Task: estimate the RPBE//rev-vdW-DF2 result for the reaction Ru(C2H5)(CO)2* → Ru(CO)2* + C2H5* on Ru(0001).
Answer: energy barrier for the surface reaction from the adsorbed initial state 0.99 eV

Task: estimate the r²SCAN+rVV10//rev-vdW-DF2 result for the reaction Ta(N(CH3)2)(NH3)* → Ta(HN(CH3)2)(NH2)* on N-terminated ε-TaN(10-11) (remark: the same calculation in rev-vdW-DF2 missed its lab check).
Answer: energy barrier for the surface reaction from the adsorbed initial state 0.90 eV

Task: estimate the rev-vdW-DF2 result for the reaction CH3CH(CH3)NCCHNC(C)CH3* → CH3CH(CH3)NCCHN* + CH3CC* on Al/Co-terminated CoAl(110) (remark: this method missed its lab check; the program warned about an electronic state).
Answer: energy barrier for the surface reaction from the adsorbed initial state 0.82 eV

Q: What does rev-vdW-DF2 give for CH2CCHCCH2* dissociation to CH2CCHCCH* + H* on Si-terminated PtSi(011) (cell axes ordered b < a < c) (remark: this method missed its lab check)?
A: The energy barrier for the surface reaction from the adsorbed initial state is 1.31 eV.

Task: estimate the optB88-vdW//rev-vdW-DF2 result for SiHI2(ads) → SiI2(ads) + H(ads) on NiSi(010) (Ni/Si termination, b < a < c) (remark: the same calculation in rev-vdW-DF2 missed its lab check; a bond is so stretched that an adsorbate may be little more than its pieces; the barrier may be far too high, as the path may not begin at the reactant's lowest pose).
Answer: energy barrier for the surface reaction from the adsorbed initial state 0.36 eV

Q: What does RPBE//rev-vdW-DF2 give for *Al(CH3)3F → *Al(CH3)3 + *F over Mo(111) (remark: the saddle is mainly another motion than the bond's breaking)?
A: The energy barrier for the surface reaction from the adsorbed initial state is 0.31 eV.

Task: estimate the r²SCAN+rVV10//rev-vdW-DF2 result for CH2NH* ⟶ CH2N* + H* at the Ni-terminated (100) facet of δ-phase Ni2Si (lattice constants b < a < c) (remark: the same calculation in rev-vdW-DF2 missed its lab check).
Answer: energy barrier for the surface reaction from the adsorbed initial state 1.38 eV and apparent activation energy relative to the gas-phase reactant -0.42 eV

Task: estimate the rev-vdW-DF2 result for the reaction Ni(iPr-amd)2* → Ni(CH3CH(CH3)NC(CH3)NC(CH3)CH3)(iPr-amd)* + H* on Al/Ni-terminated NiAl(110) precovered with 21.9 Ni per nm² (1.64 nm² cell, iPr-amd: N,N'-diisopropylacetamidinate) (remark: this method missed its lab check on clean surfaces' barriers; the barrier may be far too high, as the path may not begin at the reactant's lowest pose; the surface itself rearranges).
Answer: energy barrier for the surface reaction from the adsorbed initial state 0.95 eV and apparent activation energy relative to the gas-phase reactant -2.72 eV

Q: What does rev-vdW-DF2 give for the reaction Ti(cyclo[CCHCHCHCH])(N(CH3)2)3* → Ti(N(CH3)2)3* + cyclo[CCHCHCHCH]* on Si-terminated C54-TiSi2(111) (remark: this method missed its lab check; the surface itself rearranges; DFT didn't follow the whole path)?
A: The energy barrier for the surface reaction from the adsorbed initial state is 0.79 eV.

Q: What does r²SCAN+rVV10//rev-vdW-DF2 give for the reaction Ti(CH3CH(CH3)O)3(NH2)* → Ti(CH3CH(CH3)O)2(NH2)* + CH3CH(CH3)O* on N/Ti-terminated TiN(100) (remark: the same calculation in rev-vdW-DF2 missed its lab check)?
A: The energy barrier for the surface reaction from the adsorbed initial state is 1.82 eV.

Q: What does RPBE//rev-vdW-DF2 give for the reaction CH3N(CH)NH2* → CH3NCH* + NH2* on Co(0001)?
A: The energy barrier for the surface reaction from the adsorbed initial state is 0.40 eV.

Task: estimate the r²SCAN+rVV10//rev-vdW-DF2 result for the dissociation of adsorbed SiCl3OH into adsorbed SiCl2OH and adsorbed Cl on the Ru/Si-terminated (110) surface of CsCl-type RuSi (remark: the same calculation in rev-vdW-DF2 missed its lab check).
Answer: energy barrier for the surface reaction from the adsorbed initial state 0.85 eV and apparent activation energy relative to the gas-phase reactant 0.13 eV

Task: estimate the RPBE//rev-vdW-DF2 result for the dissociation step Mo(NH3)F2(ad) → MoF2(ad) + NH3(ad) on β-Mo2N(001) with mixed Mo/N termination.
Answer: energy barrier for the surface reaction from the adsorbed initial state 0.72 eV

Task: estimate the RPBE//rev-vdW-DF2 result for Ta(CO)4(a) → Ta(CO)3(a) + CO(a) at the Si-terminated TaSi2(10-12) surface (remark: the surface itself rearranges; the barrier may be too low, as DFT didn't follow the whole path; the top lies below the separated reactants or products).
Answer: energy barrier for the surface reaction from the adsorbed initial state -0.02 eV

Task: estimate the RPBE//rev-vdW-DF2 result for the elementary step Ir(CF3C(O)CC(CF3)O)(ads) → Ir(ads) + CF3C(O)CC(CF3)O(ads) on the Ir(111) surface.
Answer: energy barrier for the surface reaction from the adsorbed initial state 0.87 eV

Task: estimate the optB88-vdW//rev-vdW-DF2 result for IrH(PF3)2* dissociation to Ir(PF3)2* + H* on Si-terminated IrSi(011) (cell axes ordered b < a < c) (remark: the same calculation in rev-vdW-DF2 missed its lab check).
Answer: energy barrier for the surface reaction from the adsorbed initial state 0.42 eV

Q: What does r²SCAN+rVV10//rev-vdW-DF2 give for the surface reaction CH3NHCCH2_ads → CH2CNHCH2_ads + H_ads on CoSi(100), Co/Si termination (remark: the same calculation in rev-vdW-DF2 missed its lab check; the slab's lower magnetic state isn't used)?
A: The energy barrier for the surface reaction from the adsorbed initial state is 0.93 eV.

Task: estimate the optB88-vdW//rev-vdW-DF2 result for H atom transfer from adsorbed CH3CCH2 to the Al-terminated RuAl(100) surface, leaving CH2CCH2* (remark: the same calculation in rev-vdW-DF2 missed its lab check).
Answer: energy barrier for the surface reaction from the adsorbed initial state 1.24 eV

Task: estimate the rev-vdW-DF2 result for H atom transfer from adsorbed SiHCH3 to the Si-terminated CoSi2(111) surface, leaving SiCH3* (remark: this method missed its lab check; the barrier may be too low, as DFT didn't follow the whole path).
Answer: energy barrier for the surface reaction from the adsorbed initial state 0.82 eV

Q: What does r²SCAN+rVV10//rev-vdW-DF2 give for CHNH2* → CNH2* + H* on the Si-terminated tetragonal MoSi2(112) surface (remark: the same calculation in rev-vdW-DF2 missed its lab check; the surface itself rearranges)?
A: The energy barrier for the surface reaction from the adsorbed initial state is 1.02 eV.

Task: estimate the rev-vdW-DF2 result for the reaction Mo((CH3)3CN)(N(CH3)2)* → Mo((CH3)3CN)* + N(CH3)2* on Si-terminated Mo3Si(110) (remark: this method missed its lab check).
Answer: energy barrier for the surface reaction from the adsorbed initial state 1.01 eV

Q: What does rev-vdW-DF2 give for H atom transfer from adsorbed C2H2 to the Al-terminated Al3Ta(110) surface, leaving CHC* (remark: this method missed its lab check)?
A: The energy barrier for the surface reaction from the adsorbed initial state is 1.23 eV and the apparent activation energy relative to the gas-phase reactant is -0.55 eV.

Q: What does RPBE//rev-vdW-DF2 give for the reaction Rh(cod)(Cp)* → Rh(cyclo[CH2CH2CHCHCH2CHCHCH])(Cp)* + H* on Rh(111) precovered with 1.3 (Cp) per nm² (1.57 nm² cell, cod: 1,5-cyclooctadiene) (remark: the reactant is unbound in this method, so this means little)?
A: The energy barrier for the surface reaction from the adsorbed initial state is 0.78 eV.

Task: estimate the r²SCAN+rVV10//rev-vdW-DF2 result for loss of a C atom from CH3C* to the Ni(111) surface, leaving CH3* + C* (remark: the same calculation in rev-vdW-DF2 missed its lab check).
Answer: energy barrier for the surface reaction from the adsorbed initial state 1.93 eV

Q: What does RPBE//rev-vdW-DF2 give for the reaction Al(C2H5)2F* → Al(C2H5)F* + C2H5* on Al/Rh-terminated RhAl(110)?
A: The energy barrier for the surface reaction from the adsorbed initial state is 0.13 eV and the apparent activation energy relative to the gas-phase reactant is -0.52 eV.

Q: What does rev-vdW-DF2 give for Al–Cl bond scission on Al-terminated Al3Ti(110) (*Al(CH3CH(CH2)CH3)Cl2 → *Al(CH3CH(CH2)CH3)Cl + *Cl) (remark: this method missed its lab check)?
A: The energy barrier for the surface reaction from the adsorbed initial state is 0.21 eV and the apparent activation energy relative to the gas-phase reactant is -1.71 eV.

Q: What does RPBE//rev-vdW-DF2 give for the surface reaction HCOOH_ads → HCO_ads + OH_ads over Cu(111) (remark: the reactant is unbound in this method, so this means little)?
A: The energy barrier for the surface reaction from the adsorbed initial state is 1.69 eV.

Task: estimate the r²SCAN+rVV10//rev-vdW-DF2 result for the reaction AlH(CH3)2* → Al(CH3)2* + H* on Al-terminated θ-CuAl2(001) precovered with 21.9 Cu per nm² (1.46 nm² cell) (remark: the same calculation in rev-vdW-DF2 missed its lab check on clean surfaces' barriers; the surface itself rearranges; the layer rearranges into a lower form than its reference; it may split as it lands; the layer has a lower arrangement that the search missed; the barrier may be too high, as the path starts above the reactants' lowest state; counts from the reactant's rearranged layer; the layer is metastable; the top lies below the separated reactants or products).
Answer: energy barrier for the surface reaction from the adsorbed initial state 0.09 eV

Task: estimate the optB88-vdW//rev-vdW-DF2 result for *CH4 → *CH3 + *H over W(110) (remark: the same calculation in rev-vdW-DF2 missed its lab check).
Answer: energy barrier for the surface reaction from the adsorbed initial state 0.78 eV and apparent activation energy relative to the gas-phase reactant 0.63 eV

Q: What does RPBE//rev-vdW-DF2 give for the reaction NH* → H* + N* on Si-terminated ZrSi2(021) (axes c < a < b)?
A: The energy barrier for the surface reaction from the adsorbed initial state is 1.43 eV.

Q: What does r²SCAN+rVV10//rev-vdW-DF2 give for the dissociation step *CH3OH → *CH3 + *OH on the (111) facet of Al3Sc terminated by both Al and Sc (remark: the same calculation in rev-vdW-DF2 missed its lab check)?
A: The energy barrier for the surface reaction from the adsorbed initial state is 1.13 eV and the apparent activation energy relative to the gas-phase reactant is 0.15 eV.